Calculated properties

indium gallium aluminum arsenide InGaAlAs3 (#44), (010) slab, d_slab = 10.4 Å
functional: HSE06@PBE
electron affinity: 3.90 eV